Computed values

Within MACE-MPA-0+D3(BJ) (machine-learned potential), RbKCaSnO4 in P2/m is found to have a transverse acoustic velocity vT in polycrystalline form of 3.179 km s⁻¹ and an elastic Debye temperature θD of 421.3 K.
CdMg2S2Se4Zn3 in P1 was studied in PET-OMat-S+D3(BJ) (machine-learned potential), where its transverse acoustic velocity vT in polycrystalline form equals 2.185 km s⁻¹ and its elastic Debye temperature θD equals 255.2 K.
HgNa2S3SeSn in P1 was studied in SevenNet-0 (machine-learned potential), where its transverse acoustic velocity vT in polycrystalline form equals 1.285 km s⁻¹ and its elastic Debye temperature θD equals 140.8 K.
Ag2In2Se5TeZr2 in Pm was studied in PET-MAD-S 1.6 (machine-learned potential), where its transverse acoustic velocity vT in polycrystalline form equals 1.437 km s⁻¹ and its elastic Debye temperature θD equals 160.9 K.
Within SevenNet-0 (machine-learned potential), La6P4SSe in C2/m is found to have a transverse acoustic velocity vT in polycrystalline form of 2.363 km s⁻¹ and an elastic Debye temperature θD of 260.5 K.
Within DFT (LDA), As2CdGeIn2Sb2 in Fmm2 is found to have a transverse acoustic velocity vT in polycrystalline form of 2.080 km s⁻¹ and an elastic Debye temperature θD of 225.4 K.
Within DFT-PBEsol, Ag3AlGa2O6 in C2/m is found to have a transverse acoustic velocity vT in polycrystalline form of 2.781 km s⁻¹ and an elastic Debye temperature θD of 411.4 K.
Within DFT-PBEsol, Cd3MgSe2Te2 in Amm2 is found to have a transverse acoustic velocity vT in polycrystalline form of 1.638 km s⁻¹ and an elastic Debye temperature θD of 175.3 K.
Within DFT (r2SCAN), PtSe4Sn in Imma is found to have a transverse acoustic velocity vT in polycrystalline form of 1.950 km s⁻¹ and an elastic Debye temperature θD of 218.5 K.
Within DFT-PBEsol, MgSb2 in Pna21 is found to have a transverse acoustic velocity vT in polycrystalline form of 1.660 km s⁻¹ and an elastic Debye temperature θD of 168.9 K.
Al4N3P in Cm was studied in PET-MAD-S 1.6 (machine-learned potential), where its transverse acoustic velocity vT in polycrystalline form equals 5.495 km s⁻¹ and its elastic Debye temperature θD equals 782.0 K.
FeHfTi2 in Immm was studied in DFT-PBEsol, where its transverse acoustic velocity vT in polycrystalline form equals 2.753 km s⁻¹ and its elastic Debye temperature θD equals 365.9 K.
Within DFT-PBEsol, AcAlK2Se4 in P2/m is found to have a transverse acoustic velocity vT in polycrystalline form of 2.046 km s⁻¹ and an elastic Debye temperature θD of 221.1 K.
GeHfN4Pb2 in Cm was studied in DFT-PBEsol, where its transverse acoustic velocity vT in polycrystalline form equals 2.203 km s⁻¹ and its elastic Debye temperature θD equals 289.5 K.
ordered Mo0.75W0.25Se3 in R-3 was studied in DFT-PBEsol, where its transverse acoustic velocity vT in polycrystalline form equals 3.042 km s⁻¹ and its elastic Debye temperature θD equals 361.3 K.
In4AlN4As in Imm2 was studied in DFT-PBEsol, where its transverse acoustic velocity vT in polycrystalline form equals 2.644 km s⁻¹ and its elastic Debye temperature θD equals 346.8 K.
Al2PdRu in P4/mmm was studied in DFT-PBEsol, where its transverse acoustic velocity vT in polycrystalline form equals 3.654 km s⁻¹ and its elastic Debye temperature θD equals 509.1 K.
Within PET-MAD-S 1.6 (machine-learned potential), Li3S3Sc2Te3Y in P31m is found to have a transverse acoustic velocity vT in polycrystalline form of 2.264 km s⁻¹ and an elastic Debye temperature θD of 258.4 K.
Within MACE-MPA-0 (machine-learned potential), MgO6Sn2Zn in Imm2 is found to have a transverse acoustic velocity vT in polycrystalline form of 2.452 km s⁻¹ and an elastic Debye temperature θD of 316.3 K.
Within PET-OMAD-S (machine-learned potential), Be6OTe5 in P31m is found to have a transverse acoustic velocity vT in polycrystalline form of 2.950 km s⁻¹ and an elastic Debye temperature θD of 366.3 K.
Within PET-OMat-S (machine-learned potential), Co4Ge3Nb2SiTa2 in I-42m is found to have a transverse acoustic velocity vT in polycrystalline form of 3.182 km s⁻¹ and an elastic Debye temperature θD of 424.7 K.
Within SevenNet-l3i5 (machine-learned potential), Cd2HgSSe2TeZn in Pm is found to have a transverse acoustic velocity vT in polycrystalline form of 1.589 km s⁻¹ and an elastic Debye temperature θD of 173.5 K.
MgSm2Y in P4mm was studied in hybrid DFT (HSE06), where its transverse acoustic velocity vT in polycrystalline form equals 1.830 km s⁻¹ and its elastic Debye temperature θD equals 179.1 K.
Within DFT-PBEsol, CuHfNiRh in Pmmm is found to have a transverse acoustic velocity vT in polycrystalline form of 2.632 km s⁻¹ and an elastic Debye temperature θD of 367.2 K.